Within r2SCAN, the (001) surface plane of HfAg$_{2}$BaSe$_{4}$ (space group I222) (12.7-Å-thick slab) is found to have an E$_{surf}$ of 0.25 J m⁻². The (110) surface plane of Sn$_{2}$Ir$_{2}$Ca (space group P4/nmm) (4.4-Å-thick slab) was studied in HSE06 (remark: doubtful: it includes the strain energy of another functional's geometry), where its E$_{surf}$ equals 0.93 J m⁻². Within PBEsol, the (11-20) surface plane of CuMgAs (space group P3m1) (6.2-Å-thick slab) is found to have an E$_{surf}$ of 0.85 J m⁻². Within PBEsol, the (11-20) surface plane of Zr$_{4}$SiC$_{2}$P (space group P-6m2) (8.4-Å-thick slab) is found to have an E$_{surf}$ of 2.14 J m⁻². The (100) surface plane of Al$_{5}$Ag$_{4}$ (space group P-1) (8.1-Å-thick slab) was studied in MS-B86bl (remark: doubtful: it includes the strain energy of another functional's geometry), where its E$_{surf}$ equals 1.03 J m⁻². Within HSE06, the (100) surface of La4Y4Sc (space group I4/mmm) (10.6 Å film) (remark: doubtful: it includes the strain energy of another functional's geometry) is found to have an E$_{surf}$ of 0.97 J m⁻². Within CHGNet 0.3.0 (machine-learned potential), the (100) surface plane of Zn$_{3}$Pt (space group I4/mmm) (9.5-Å-thick slab) is found to have an E$_{surf}$ of 0.44 J m⁻². Within PET-MAD-S 1.6 (machine-learned potential), the (100) surface of Ag2B2SSe3 (space group C2) (13.5 Å film) is found to have an E$_{surf}$ of 0.45 J m⁻². The (100) surface plane of Sc$_{5}$GeTe$_{4}$ (space group I4/m) (13.7-Å-thick slab) was studied in r2SCAN+D3(BJ)-ATM+SOC (remark: doubtful: it includes the strain energy of another functional's geometry), where its E$_{surf}$ equals 0.99 J m⁻². Within PET-MAD-S 1.6 (machine-learned potential), the (010) surface plane of YAsS (space group Pnma) (3.8-Å-thick slab) is found to have an E$_{surf}$ of 0.58 J m⁻². The (1 0 1) surface plane of Zr4CoAg (space group P4/mcc) (4.1 Å thick) was studied in r2SCAN, where its E$_{surf}$ equals 1.68 J m⁻². The (11-20) surface of Co4Cu3 (space group R-3m) (3.7 Å film) was studied in r2SCAN, where its E$_{surf}$ equals 2.25 J m⁻². Within LDA, the (110) surface plane of Pt (space group I4/mmm) (7.1-Å-thick slab) (remark: doubtful: it includes the strain energy of another functional's geometry) is found to have an E$_{surf}$ of 1.99 J m⁻². As measured, Pt (Fm-3m) has a mean surface energy of 2.28 J/m² (solid at melting point). Within HSE06, the (100) surface plane of PdRbCsSe$_{2}$ (space group Imm2) (11.5-Å-thick slab) (remark: doubtful: it includes the strain energy of another functional's geometry) is found to have an E$_{surf}$ of 0.57 J m⁻². The (110) surface plane of AlIn$_{2}$P$_{3}$ (space group Cmc2$_{1}$) (8.0-Å-thick slab) was studied in PBEsol, where its E$_{surf}$ equals 0.68 J m⁻². Within HSE06, the (110) surface plane of SnZr$_{8}$ (space group I4/mmm) (20.4-Å-thick slab) (remark: doubtful: it includes the strain energy of another functional's geometry) is found to have an E$_{surf}$ of 1.81 J m⁻².